Computed values

Formula  Case  Functional  Remark  Result
amorphous InGaZnO4 (cooled at 270 K/ps)  O atom (neighbours Ga at 1.86 Å (which has 4 O), In at 2.15 Å (6 O), In at 2.35 Å (6 O), In at 2.45 Å (6 O)), defect-free, quenched sample 1, 1 eV broadening, energy scale calibrated to ZnO's measured peak  LAK with a full core hole on r2SCAN geometries  such values missed their lab check; a learned potential made the glass  oxygen K-edge photoabsorption onset (defined by σ reaching 0.25 Mb) 531.83 eV; O K-edge XAS centroid (528–548 eV) 538.46 eV; energy of the 1st of 5 peaks in the oxygen K-edge X-ray absorption spectrum 533.4 eV; energy position of oxygen K-edge XANES peak 2 of 5 536.5 eV; energy position of peak 3 of 5 in the O K-edge absorption spectrum 539.2 eV; O K-edge XANES peak energy (peak 4 of 5) 541.9 eV
the reaction 2 NiCp(NO)(g) + SiCl4(g) + 8 H2(g) → Ni2Si(s) + 2 CpH(g) + 4 HCl(g) + 2 NH3(g) + 2 H2O(g)  -  ωB97M-V with measured sublimation enthalpies and rev-vdW-DF2's formation energy of the solid  this method missed its lab check  enthalpy change of the reaction at 298 K -7.76 eV
tetragonal (P42/nmc) HfO₂:Y with Y at a cation-site fraction of 12.5% and compensating V_O at an O-site fraction of 3.12%  clamped to the polar phase's (001) plane at 0% biaxial strain, in its own lowest orientation, one quasi-random Hf28Y4O62 cell  GGA-PBEsol  the same calculation in r2SCAN+rVV10 missed its lab check; the tetragonal cell is distorted, and is tetragonal only on average  average clamped static dielectric constant 31.2; out-of-plane static permittivity at fixed strain, fourfold axis in plane 38.3; smallest principal static relative permittivity, strain-clamped 21.4; middle eigenvalue of the static dielectric tensor at fixed strain 33.2; largest eigenvalue of the static dielectric tensor at fixed strain 39.1
gaseous MgCp(NHMe)  name: (cyclopentadienyl)(methylamido)magnesium  binary-encounter-Bethe (BEB) theory on Hartree-Fock orbitals with an ωB97M-V threshold  not checked against measurements  total electron-impact ionization cross section at 8 eV 0.0898 Å²; total electron-impact ionization cross section at 10 eV 0.917 Å²; total electron-impact ionization cross section at 12 eV 2.11 Å²; total electron-impact ionization cross section at 15 eV 3.94 Å²; total electron-impact ionization cross section at 20 eV 7.92 Å²; total electron-impact ionization cross section at 30 eV 13.6 Å²
sodium–scandium neutral-atom pair in isolation  lowest electronic state found  scalar-relativistic r2SCAN  -  highest occupied molecular orbital (HOMO) energy at r = 0.4 Å -5.07 eV; highest occupied molecular orbital (HOMO) energy at r = 0.45 Å -4.83 eV; highest occupied molecular orbital (HOMO) energy at r = 0.5 Å -3.80 eV; highest occupied molecular orbital (HOMO) energy at r = 0.6 Å -2.72 eV; highest occupied molecular orbital (HOMO) energy at r = 0.7 Å -4.05 eV; highest occupied molecular orbital (HOMO) energy at r = 0.8 Å -4.04 eV
gas-phase dissociative ionization e⁻ + Si(OMe)3(OPh) → Si(OMe)2(OPh) + OCH3⁺ (rearranged) + 2 e⁻  -  ωB97M-V//ωB97X-D3(BJ)  not checked against measurements  minimum energy thermochemically required for the reaction at 0 K 12.54 eV
dissociation of RuH(PF₃)₂⁻ into Ru(PF₃)₂⁻ and H in the gas phase  -  ωB97M-V//ωB97X-D3(BJ)  not checked against measurements  reaction energy for dissociation at 0 K 3.04 eV
gaseous BMe2  name: dimethylboron  B2GP-PLYP-D3(BJ)//ωB97X-D3(BJ)  not checked against measurements  VIE 7.27 eV; EA (adiabatic) -0.04 eV; vertical photodetachment energy of the anion 0.19 eV
the reaction W(N(CH3)2)2* → W(CH3NCH2)(N(CH3)2)* + H* on W(110)  -  r2SCAN+rVV10//rev-vdW-DF2  the same calculation in rev-vdW-DF2 missed its lab check  intrinsic activation energy of the surface step, from the adsorbed reactant 0.96 eV
the gas-phase dissociation HfF4(OMe2) → HfF4 + Me2O  -  B2GP-PLYP-D3(BJ)//ωB97X-D3(BJ)  not checked against measurements  0 K bond dissociation energy 0.98 eV
(2×2)-O/Ru(0001) (0.25 ML, hcp hollow)  surface Ru atom (bonded to 9 Ru, and to I of the adsorbate; 1.2 Å below the adsorbate-free surface's top heavy atom; one of 2 alike) beside intact adsorbed HfI4, coverage 0.99 per nm²  r2SCAN+rVV10  partly dissociated, with a bond stretched by over 18%; a bond of the surface opens  length of the shortest ruthenium–ruthenium bond 2.57 Å; length of the longest ruthenium–ruthenium bond 2.73 Å; length of the Ru-I bond to the adsorbed species 2.78 Å
amorphous Ga₂O₃  O atom (of a hydroxyl; neighbours Ga at 1.94 Å (which has 5 O), Ga at 1.97 Å (5 O); H at 0.968 Å; 0.97 Å from the defect) at interstitial H (charge +1; as a hydroxyl; nearest metals Ga at 2.4 Å, Ga at 2.5 Å, Ga at 3.0 Å, Ga at 3.3 Å and Ga at 3.4 Å)  r²SCAN  not checked against measurements; a learned potential made the glass; without the cell's charged background, about 0.2 eV higher per unit of positive charge; with the core hole its sign may differ  O 1s BE shift (initial state only) vs. mean O BE of the defect-free film 0.94 eV; initial-state O 1s core-level shift (CLS) from the same atom's binding energy in the pristine structure 1.39 eV